Simulation summary

HfSnS4 (P-4m2), at 3 GPa by GGA-PBEsol → average volume per atom 20.1 Å³ per atom
SnPbGe$_2$ (P-4m2, No. 115) by LAK → average volume per atom 32.6 Å³ per atom
Rb$_4$Si$_2$GeCS$_2$ (Cm, No. 8), uniaxial [100] strain of +0.8% by GGA-PBE → average volume per atom 29.2 Å³ per atom
SrZn$_2$As$_2$ (P-3m1, No. 164) by DFT-LDA → average volume per atom 21.2 Å³ per atom